Computed values

- ordered In0.5Ga0.5As, As primary knock-on atom (PKA), zinc blende, CuAu-type order, NN shell 2 Ga + 2 In, N = 144 atoms, 0 K, recoil at ~3° to [111] and 70° to the nearest bond, impact parameter 2.2 Å w.r.t. the As atom 3.3 Å ahead: r2SCAN molecular dynamics (remark: not checked against measurements) stored defect energy after relaxation (9.95 eV PKA) 5.49 eV